Formula & Symmetry & System & Method & Remark & Result & expt. \\
\hline
Sn$_{3}$La$_{5}$ & P6$_{3}$/mcm, No. 193 & - & r2SCAN+rVV10 & - & density of states within about 0.4 eV of the Fermi energy 0.901 states/eV per atom & - \\
PtIr & Pmmn, No. 59 & Pt-site Cu, 1-in-16 replacement & PET-OMat-S (machine-learned potential) & - & energy of substitution -0.2 eV & - \\
NbZr$_{3}$Hf$_{2}$N$_{6}$ & P2/m, No. 10 & N-site C (next to 1 Hf, 1 Nb and 4 Zr), 1-in-12 replacement & PBEsol & - & energy of substitution 1.7 eV & - \\
WMo & Cmmm & - & PBEsol & - & atomic volume 16 Å³/atom & - \\
ordered In$_{0.8}$Al$_{0.2}$P & Cm, No. 8 & neutral P-site vacancy (site 2 of 5), 30 atoms per supercell & HSE06 & doubtful & total magnetization of the cell 0.500 μ_B; largest atomic spin magnetic moment 0.052 μ_B & - \\
Na2MgC2O6 & R-3 & Cl substituting for O, 1 in 24 & revPBE+D3(BJ) & - & calculated width of the largest electronic gap close to E$_{F}$ 1.691 eV; calculated HOMO-LUMO energy gap ΔE$_{HL}$ 1.691 eV & - \\
ScZnAlO4 & R3m & (11-20) surface, 8.0 Å film & PBE & doubtful: it includes the strain energy of another functional's geometry & surface energy σ 1.3 J m-2 & - \\
matlockite-type BaFCl & P4/nmm, No. 129 & F-site O, 25% O doping & PBE & - & total magnetization of the cell 1 μ_B; largest atomic spin magnetic moment 0.467 μ_B & - \\
CdSb & Pbca, No. 61 & - & LDA & - & a-axis length 6.388 angstrom; b 8.158 angstrom; c-axis length 8.469 angstrom; density 7.049 g/cm³; mean nearest-neighbor separation 2.773 angstrom; shortest interatomic contact 2.773 angstrom & a = 6.471 Å (286 K, on the paper's own axes), density 6.92 g/cm³ (300 K) \\
ordered Mg$_{0.6}$Zn$_{0.4}$O & Immm, No. 71 & - & PBE+D3(BJ) & - & calculated bandgap energy 2.5 eV & - \\
ordered Hf$_{0.5}$Zr$_{0.5}$N & P-6m2, No. 187 & neutral Zr-on-Hf antisite, biaxially strained by -1.2% in the (0001) plane, supercell of 36 atoms, pure-element chemical potentials & SevenNet-l3i5 (machine-learned potential) & - & E$_{f}$ 0.3 eV & - \\
Li$_{4}$H$_{3}$ZnN$_{3}$ & Imm2, No. 44 & Zn-site In, 1-in-4 replacement & PBE & - & a-axis length 3.738 angstrom; b 10.69 angstrom; c-axis length 4.812 angstrom; mean distance between the dopant and its 4 nearest neighbours 2.244 angstrom; ΔV/V (per-atom volumes) 5.788 % & - \\
BiAlNi$_{2}$ & Pmn2$_{1}$, No. 31 & (100)-oriented surface, 3.9 Å slab & LDA & - & work function Φ 4.4 eV & - \\
Pd & - & (001)-oriented slab, ≈14 Å thick, Pd → Pt substitution at the outermost Pd sites & PBEsol & - & density of states within about 0.2 eV of the Fermi energy 2.236 states/eV per atom & - \\
ordered Na$_{0.5}$Li$_{0.5}$H & P4/mmm, No. 123 & - & PBE & - & calculated bandgap energy 3.7 eV & - \\
TiZr$_{2}$Hf$_{2}$N$_{5}$ & R3m, No. 160 & Hf-site Pb (site 2 of 2), 1-in-8 replacement & r2SCAN & doubtful & c-axis length 39.06 angstrom & - \\